an AlCuIrRu(110) slab (P4mm) (4.0-Å-thick slab) was studied in r²SCAN, where its average nearest-neighbor distance equals 2.465 Å, its z_max − z_min of the slab's atomic positions equals 2.505 Å and its minimum nearest-neighbour distance equals 2.428 Å. Silver at the gold position (Ag_Au) (site 2 of 2) in CuAu3 (Pmmn) (site fraction 1/24) was studied in r²SCAN, where its substitutional energy equals -0.02 eV. Copper at the iron position (Cu_Fe) in Ni11CoFe2Mn2 (Pmmm) (site fraction 1/4) was studied in PBEsol, where its density of states within about 0.4 eV of the Fermi energy equals 1.046 states/eV per atom, its spin polarisation of the electronic states near the Fermi level equals -13.43 %, its total spin magnetic moment of the cell equals 36.56 Bohr magnetons and its largest local magnetic moment (spin contribution) equals 3.039 Bohr magnetons. Silicon at the carbon position (Si_C) in AuTi3C (Cmcm) (site fraction 1/6) was studied in r²SCAN, where its substitutional energy equals 2.99 eV. Within r2SCAN+SOC, In substituting for Al in Y4AlS3 (Cmmm) (1 in 4) (remark: doubtful: it includes the strain energy of another functional's geometry) is found to have a substitutional energy of -0.19 eV. A neutral aluminum-on-lanthanum antisite defect (Al_La) in Al3LaGe2 (P6_3/mmc) (pure-element reservoirs, 48-atom supercell) was studied in PBEsol, where its formation enthalpy equals 3.82 eV. A neutral cobalt-on-palladium antisite defect (Co_Pd) in PdCoZr4 (P4/mcc) (pure-element reservoirs, 24-atom supercell) was studied in PET-OMat-S (machine-learned potential), where its formation enthalpy equals 0.81 eV. TlFr4Br5 (I4) was studied in PBEsol, where its minimum optical phonon frequency ω_min at the Γ point (imaginary modes negative) equals 24.11 cm^-1, its direction-averaged optical dielectric constant equals 3.060, its polarization-averaged long-wavelength refractive index equals 1.749 and its optical birefringence (extraordinary minus ordinary) equals -0.017. Within PBEsol, a neutral tantalum-on-titanium antisite defect (Ta_Ti) in Co4Ir2TaTi (Pmm2) (pure-element reservoirs, 32-atom supercell) is found to have a formation enthalpy of 0.24 eV. Within HSE06, an AgNi2Co3(11-20) slab (P-6m2) (5.1-Å-thick slab) is found to have a calculated bandgap energy of 0.00 eV. A neutral arsenic-site vacancy (V_As) in NiNbBaAs2 (I-4m2) (supercell size: 25 atoms) was studied in r²SCAN, where its density of states within about 0.4 eV of the Fermi energy equals 0.654 states/eV per atom. Within PBEsol, HgZn2Te3 (Cc) is found to have an electron effective mass of 0.04 m_0. Cu12PtNi3 (Im-3m) was studied in PET-OMat-S (machine-learned potential), where its shear sound speed (polycrystalline) equals 2.384 km/s and its Debye temperature Θ_D from the average sound velocity equals 349.8 K. Within HSE06, the (100) surface of ZrNb2C2 (Immm) (4.8 Å film) is found to have a workfunction of 3.44 eV. Silver at the rhodium position (Ag_Rh) in Sn2RhLa (R-3m) (site fraction 1/8) was studied in MS1 (remark: doubtful: it includes the strain energy of another functional's geometry), where its substitutional energy equals 0.85 eV. Within HSE06, a neutral cobalt-site vacancy (V_Co) in RuCoSrGe2 (I-4m2) (supercell size: 25 atoms) is found to have a density of states within about 0.4 eV of the Fermi energy of 0.388 states/eV per atom. a NaO2Br(010) slab (P2_1/c) (17.0-Å-thick slab) was studied in HSE06, where its average nearest-neighbor distance equals 1.882 Å, its z_max − z_min of the slab's atomic positions equals 15.29 Å and its minimum nearest-neighbour distance equals 1.713 Å. Within PBEsol, a neutral Cu-on-Mg antisite (next to 1 Cu, 12 Mg and 1 Y) in Mg11YCu (C2/m) (52-atom cell) is found to have a density of states within about 0.4 eV of the Fermi energy of 0.502 states/eV per atom. FeW2B2 (P4/mbm) was studied in r²SCAN, where its density of states within about 0.4 eV of the Fermi energy equals 0.409 states/eV per atom, its spin polarisation of the electronic states near the Fermi level equals -5.24 % and its largest local magnetic moment (spin contribution) equals 2.043 Bohr magnetons. Within LDA, LaSnO (P4/nmm) is found to have a density of states within about 0.2 eV of the Fermi energy of 0.253 states/eV per atom. Al4CuRu (P4/mmm) was studied in PBEsol, where its minimum optical phonon frequency ω_min at the Γ point (imaginary modes negative) equals 127.0 cm^-1. Mn8Fe3NiAs4 (P-43m) was studied in PBEsol (remark: doubtful), where its E_form equals -0.11 eV/atom. a rutile hafnia(001) slab (4.8-Å-thick slab) was studied in LAK (remark: doubtful: it includes the strain energy of another functional's geometry), where its surface energy per unit area equals 2.60 J/m^2. Within revTPSS, a neutral Te vacancy in PtTe2 (Pa-3) (24-atom cell, Pt-rich) (remark: doubtful: it includes the strain energy of another functional's geometry) is found to have a formation enthalpy of 1.58 eV. Within HISS, a MnLiF4(001) slab (P2_1/c) (13.1-Å-thick slab) is found to have a largest local magnetic moment (spin contribution) of 3.465 Bohr magnetons. Within PBEsol+DMFT, niobium at the scandium position (Nb_Sc) (9-fold site) in Sc5Si2Sb (Fmmm) (site fraction 1/20) is found to have a largest persistent d-electron local moment in the paramagnet of 0.233 Bohr magnetons and a maximum equal-time d-shell moment of 1.791 Bohr magnetons. Lanthanum at the strontium position (La_Sr) in α-VSr2O4 (I4/mmm) (site fraction 1/10) was studied in r2SCAN+rVV10, where its density of states within about 0.4 eV of the Fermi energy equals 0.236 states/eV per atom, its spin polarisation of the electronic states near the Fermi level equals 96.46 %, its total spin magnetic moment of the cell equals 6 Bohr magnetons and its largest local magnetic moment (spin contribution) equals 1.141 Bohr magnetons. Within PBEsol, a W8Ti(110) slab (I4/mmm) (6.7-Å-thick slab) is found to have a surface energy per unit area of 3.63 J/m^2. a CrAsTe(100) slab (Pca2_1) (9.4-Å-thick slab) was studied in LDA (remark: doubtful: it includes the strain energy of another functional's geometry), where its surface energy per unit area equals 0.86 J/m^2. A neutral zinc-site vacancy (V_Zn) (site 1 of 3) in ZnCdSe2 (C2) (pure-element reservoirs, 36-atom supercell) was studied in AM05 (remark: doubtful: it includes the strain energy of another functional's geometry), where its formation enthalpy equals 3.22 eV. Within r²SCAN, a neutral oxygen-site vacancy (V_O) in FeMg2O4 (I4_1/amd) (supercell size: 28 atoms) is found to have a density of states within about 0.4 eV of the Fermi energy of 0.277 states/eV per atom, a spin polarisation of the electronic states near the Fermi level of 99.95 %, a total spin magnetic moment of the cell of 18 Bohr magnetons and a largest local magnetic moment (spin contribution) of 3.729 Bohr magnetons. Within r2SCAN+D3(BJ), a 2D slab of TiHf3S3Se5 (Pm) (2 ML) is found to have a CBM depth below vacuum of 5.43 eV.